{"formula": "Ga5NiCoLa", "sg": "Imm2", "xc": "DFT (r2SCAN)", "mean distance from Ni to its 7 nearest neighbours [Å]": 2.436}